SnCa2O4 (Pbam), +3% biaxial strain parallel to (010) by PBEsol+D3(BJ) -> mean electron effective mass 0.35 electron masses
SrCaTi2N4 (P4mm) by PBEsol (remark: doubtful) -> mean electron effective mass 0.22 electron masses